First-principles data

According to HSE, a Br-on-O substitution in monoclinic hafnium(IV) oxide (charge 0, spin 1/2, on the O site with 3 Hf at a mean 2.08 Å, about C1 symmetry, nucleus: Hf with 7 O at 2.04 to 2.28 Å, 3.05 Å from the atom with the most spin) (remark: hardly checked against measurements for such a metal; the orbital term is left out, and may be large; the isotropic part lacks core polarization) has a smallest-magnitude principal value of the ¹⁷⁷Hf hyperfine tensor of -8.33 MHz, a hafnium-177 hyperfine interaction tensor eigenvalue with the middle absolute value of -24.1 MHz and a ¹⁷⁷Hf HFC principal value A_ii (greatest in magnitude) of -29.9 MHz.
According to r²SCAN, an O atom (bonded to 3 In and 1 Zn; 3.91 Å from the defect) at an O vacancy (charge 0; the missing O was bonded to 4 In; nearest metals In at 1.4 Å, In at 2.0 Å, In at 2.4 Å, In at 2.8 Å and Zn at 3.7 Å) in In-Zn-O in the amorphous phase (In:Zn at. ratio 2:1) (remark: not checked against measurements; a learned potential made the glass; with the core hole its sign may differ) has an initial-state contribution to the O 1s binding energy shift from the average over O atoms in the defect-free film of -0.39 eV and an initial-state O 1s core-level binding energy shift relative to the same atom in the defect-free structure of 0.11 eV.